According to RPBE ΔSCF on r2SCAN+rVV10 geometries, a surface Ru atom (bonded to 6 Al and 4 Ru, and to Si of the adsorbate; 0.1 Å above the adsorbate-free surface's top heavy atom; one of 2 alike) beside intact adsorbed SiCl2 on clean RuAl(110) surface (areal coverage of 1.00 per square nanometer) (remark: its lab check passed, but had no case like this; at best metastable, as a reacted form is lower) has a core-level Ru 3d5/2 binding-energy shift (relative to the substrate's own line) of 0.10 eV.